{"compound": "orthorhombic Rb3AuSn4", "space_group": "Pmmn", "method": "HSEsol", "cell volume per atom [A^3/atom]": 38}